Computed values

MgZnTe2 (space group Cm)
functional: r2SCAN+rVV10
1D u_rms(Mg) at 0 K: 0.063 Å
1D u_rms(Zn) at 0 K: 0.052 Å
1D u_rms(Te) at 0 K: 0.042 Å

RuP3O9 (space group #2)
functional: r2SCAN
1D u_rms(Ru) at 0 K: 0.033 Å
1D u_rms(P) at 0 K: 0.041 Å
1D u_rms(O) at 0 K: 0.058 Å

ZnTi2O2(PO4)2 (space group #43)
functional: r2SCAN
1D u_rms(Zn) at 0 K: 0.048 Å
1D u_rms(Ti) at 0 K: 0.040 Å
1D u_rms(P) at 0 K: 0.041 Å
1D u_rms(O) at 0 K: 0.061 Å

InGaSiF6 (space group P3m1)
functional: r2SCAN
1D u_rms(In) at 0 K: 0.064 Å
1D u_rms(Ga) at 0 K: 0.069 Å
1D u_rms(Si) at 0 K: 0.054 Å
1D u_rms(F) at 0 K: 0.080 Å

SrScRuO6 (space group #149)
functional: r2SCAN
1D u_rms(Sr) at 0 K: 0.044 Å
1D u_rms(Sc) at 0 K: 0.051 Å
1D u_rms(Ru) at 0 K: 0.036 Å
1D u_rms(O) at 0 K: 0.062 Å

MnRhTiSe4 (space group Cm)
functional: r2SCAN
1D u_rms(Mn) at 0 K: 0.051 Å
1D u_rms(Rh) at 0 K: 0.038 Å
1D u_rms(Ti) at 0 K: 0.046 Å
1D u_rms(Se) at 0 K: 0.041 Å

Ag2Al2Se3S (space group #5)
functional: r2SCAN
1D u_rms(Ag) at 0 K: 0.055 Å
1D u_rms(Al) at 0 K: 0.053 Å
1D u_rms(Se) at 0 K: 0.045 Å
1D u_rms(S) at 0 K: 0.054 Å

Zn2MoO4(TeO3) (space group P21)
functional: r2SCAN
1D u_rms(Zn) at 0 K: 0.045 Å
1D u_rms(Mo) at 0 K: 0.038 Å
1D u_rms(Te) at 0 K: 0.036 Å
1D u_rms(O) at 0 K: 0.065 Å

CdSnSbP (space group #24)
functional: r2SCAN+rVV10
1D u_rms(Cd) at 0 K: 0.047 Å
1D u_rms(Sn) at 0 K: 0.040 Å
1D u_rms(Sb) at 0 K: 0.041 Å
1D u_rms(P) at 0 K: 0.052 Å

TlCuPO4 (space group C2/c)
functional: r2SCAN
1D u_rms(Tl) at 0 K: 0.044 Å
1D u_rms(Cu) at 0 K: 0.043 Å
1D u_rms(P) at 0 K: 0.043 Å
1D u_rms(O) at 0 K: 0.062 Å

BaAg2SiSe2S2 (space group C2)
functional: r2SCAN+rVV10
1D u_rms(Ag) at 0 K: 0.056 Å
1D u_rms(Ba) at 0 K: 0.042 Å
1D u_rms(Si) at 0 K: 0.049 Å
1D u_rms(Se) at 0 K: 0.045 Å
1D u_rms(S) at 0 K: 0.055 Å

ordered Ge0.5Si0.5S2 (space group #82)
functional: r2SCAN
1D u_rms(Ge) at 0 K: 0.042 Å
1D u_rms(Si) at 0 K: 0.049 Å
1D u_rms(S) at 0 K: 0.055 Å

BaSi7P10 (space group #1)
functional: r2SCAN
1D u_rms(Ba) at 0 K: 0.045 Å
1D u_rms(Si) at 0 K: 0.049 Å
1D u_rms(P) at 0 K: 0.050 Å

C4H4Li2O6 (space group C2221)
functional: r2SCAN+rVV10
1D u_rms(Li) at 0 K: 0.085 Å
1D u_rms(H) at 0 K: 0.126 Å
1D u_rms(C) at 0 K: 0.057 Å
1D u_rms(O) at 0 K: 0.068 Å

Zn2NiV3O8 (space group #5)
functional: r2SCAN+U
1D u_rms(Zn) at 0 K: 0.041 Å
1D u_rms(Ni) at 0 K: 0.039 Å
1D u_rms(V) at 0 K: 0.039 Å
1D u_rms(O) at 0 K: 0.052 Å

CdSnGeAsP (space group #1)
functional: r2SCAN
1D u_rms(Cd) at 0 K: 0.050 Å
1D u_rms(Sn) at 0 K: 0.040 Å
1D u_rms(Ge) at 0 K: 0.044 Å
1D u_rms(As) at 0 K: 0.043 Å
1D u_rms(P) at 0 K: 0.051 Å

Ag2HgGeTeS3 (space group #8)
functional: r2SCAN+rVV10
1D u_rms(Ag) at 0 K: 0.057 Å
1D u_rms(Hg) at 0 K: 0.049 Å
1D u_rms(Ge) at 0 K: 0.043 Å
1D u_rms(Te) at 0 K: 0.043 Å
1D u_rms(S) at 0 K: 0.056 Å

Sr2GaAlSe5 (space group #36)
functional: r2SCAN+rVV10
1D u_rms(Sr) at 0 K: 0.045 Å
1D u_rms(Ga) at 0 K: 0.043 Å
1D u_rms(Al) at 0 K: 0.057 Å
1D u_rms(Se) at 0 K: 0.045 Å

Ag2In2Te3S (space group C2)
functional: r2SCAN+rVV10
1D u_rms(Ag) at 0 K: 0.056 Å
1D u_rms(In) at 0 K: 0.045 Å
1D u_rms(Te) at 0 K: 0.043 Å
1D u_rms(S) at 0 K: 0.055 Å

TeO2 (space group #46)
functional: r2SCAN
1D u_rms(Te) at 0 K: 0.037 Å
1D u_rms(O) at 0 K: 0.070 Å

SrCrTeO6 (space group P312)
functional: r2SCAN
1D u_rms(Sr) at 0 K: 0.042 Å
1D u_rms(Cr) at 0 K: 0.038 Å
1D u_rms(Te) at 0 K: 0.031 Å
1D u_rms(O) at 0 K: 0.056 Å

ordered Hg0.5Zn0.5Te (space group #160)
functional: r2SCAN+rVV10
1D u_rms(Hg) at 0 K: 0.048 Å
1D u_rms(Zn) at 0 K: 0.052 Å
1D u_rms(Te) at 0 K: 0.043 Å

ZnInGaSeS3 (space group #1)
functional: r2SCAN
1D u_rms(Zn) at 0 K: 0.049 Å
1D u_rms(In) at 0 K: 0.041 Å
1D u_rms(Ga) at 0 K: 0.045 Å
1D u_rms(Se) at 0 K: 0.044 Å
1D u_rms(S) at 0 K: 0.053 Å

MgCdTe2 (space group Amm2)
functional: r2SCAN+rVV10
1D u_rms(Mg) at 0 K: 0.064 Å
1D u_rms(Cd) at 0 K: 0.049 Å
1D u_rms(Te) at 0 K: 0.045 Å

CaNbSi2O7 (space group #5)
functional: r2SCAN
1D u_rms(Ca) at 0 K: 0.051 Å
1D u_rms(Nb) at 0 K: 0.032 Å
1D u_rms(Si) at 0 K: 0.040 Å
1D u_rms(O) at 0 K: 0.057 Å

AgCuIn2Te2Se2 (space group #5)
functional: r2SCAN+rVV10
1D u_rms(Ag) at 0 K: 0.054 Å
1D u_rms(Cu) at 0 K: 0.056 Å
1D u_rms(In) at 0 K: 0.044 Å
1D u_rms(Te) at 0 K: 0.042 Å
1D u_rms(Se) at 0 K: 0.046 Å

MnRuSe2 (space group #115)
functional: r2SCAN+rVV10
1D u_rms(Mn) at 0 K: 0.044 Å
1D u_rms(Ru) at 0 K: 0.038 Å
1D u_rms(Se) at 0 K: 0.043 Å

AuGeAs (space group #5)
functional: r2SCAN
1D u_rms(Au) at 0 K: 0.032 Å
1D u_rms(Ge) at 0 K: 0.040 Å
1D u_rms(As) at 0 K: 0.039 Å

Ag2CdSiTe2Se2 (space group #42)
functional: r2SCAN+rVV10
1D u_rms(Ag) at 0 K: 0.057 Å
1D u_rms(Cd) at 0 K: 0.051 Å
1D u_rms(Si) at 0 K: 0.051 Å
1D u_rms(Te) at 0 K: 0.044 Å
1D u_rms(Se) at 0 K: 0.048 Å

GdMoO4Cl (space group #12)
functional: r2SCAN
1D u_rms(Gd) at 0 K: 0.033 Å
1D u_rms(Mo) at 0 K: 0.035 Å
1D u_rms(O) at 0 K: 0.066 Å
1D u_rms(Cl) at 0 K: 0.063 Å

In2AlAsSe3 (space group #8)
functional: r2SCAN+rVV10
1D u_rms(In) at 0 K: 0.043 Å
1D u_rms(Al) at 0 K: 0.053 Å
1D u_rms(As) at 0 K: 0.043 Å
1D u_rms(Se) at 0 K: 0.047 Å

PtSe2F (space group #2)
functional: r2SCAN+rVV10
1D u_rms(Pt) at 0 K: 0.030 Å
1D u_rms(Se) at 0 K: 0.039 Å
1D u_rms(F) at 0 K: 0.073 Å